* interface between Nb0.7Al0.3O2.2 and gallium nitride: r2SCAN with hybrid band edges (remark: a learned potential made the glass; this method missed its lab check) hole injection barrier 1.421 eV